DFT results

[r2SCAN+rVV10] Tl2ThI4Br2 in C2/m: density of states effective mass for electrons = 0.58 m0, conduction-band effective DOS at 300 K = 1.1e+19 cm⁻³, gap to the next-higher conduction band = 0.31 eV, hole effective mass mh* = 1.2 m0, effective hole mass for density of states calculations = 1.8 m0, hole effective density of states (Nv) at 300 K = 6e+19 cm⁻³
[r2SCAN+rVV10] Cr2SeS3 in P3m1, #156: density of states effective mass for electrons = 7.4 m0, conduction-band effective DOS at 300 K = 5.1e+20 cm⁻³, separation between the lowest conduction band and the next one of the same spin = 0.00 eV, hole effective mass mh* = 5.9 m0, effective hole mass for density of states calculations = 7.4 m0, hole effective density of states (Nv) at 300 K = 5e+20 cm⁻³
[r2SCAN+rVV10] Cs2Li2PaSe4 in C2/m, #12: density of states effective mass for electrons = 11 m0, conduction-band effective DOS at 300 K = 8.6e+20 cm⁻³, separation between the lowest conduction band and the next one of the same spin = 0.07 eV, effective hole mass for density of states calculations = 24 m0, hole effective density of states (Nv) at 300 K = 3e+21 cm⁻³, separation of the two highest valence bands in the VBM spin channel = 1.52 eV
[DFT (r2SCAN)] MgCo2S4 in Fd-3m, #227: density of states effective mass for electrons = 3.4 m0, conduction-band effective DOS at 300 K = 1.6e+20 cm⁻³, gap to the next-higher conduction band = 0.00 eV, hole effective mass mh* = 2.8 m0, effective hole mass for density of states calculations = 14 m0, hole effective density of states (Nv) at 300 K = 1.3e+21 cm⁻³